Simulation summary

Compound & Space group & Theory & Remark & Result \\
\hline
YSc4Rh5 & P4/mmm, #123 & r2SCAN meta-GGA & - & unscreened Drude plasma frequency ħω_p 4.54 eV; lowest bare plasma energy over all polarisations 4.45 eV; lowest volume plasmon energy Ep 10.97 eV; localised surface plasmon Q factor (−ε1/ε2) for 633 nm light 0.42; absorptance averaged over the solar spectrum in the opaque limit 41 %; luminous transmittance T_lum for a 10 nm thin film 44 % \\
Sr2ErBiO6 & P21/c, #14 & HSE06 hybrid DFT & 4f levels left out & theoretical Eg 3.79 eV \\